r2SCAN run on Ni63W20B17 glass (remark: a learned potential made the glass) finished: harmonic lattice specific heat C_V at 100 K = 0.163 J g⁻¹ K⁻¹, harmonic lattice specific heat C_V at 150 K = 0.220 J g⁻¹ K⁻¹, harmonic lattice specific heat C_V at 200 K = 0.254 J g⁻¹ K⁻¹, harmonic lattice specific heat C_V at 250 K = 0.275 J g⁻¹ K⁻¹, harmonic lattice specific heat C_V at room temperature = 0.289 J g⁻¹ K⁻¹, harmonic lattice specific heat C_V at 400 K = 0.305 J g⁻¹ K⁻¹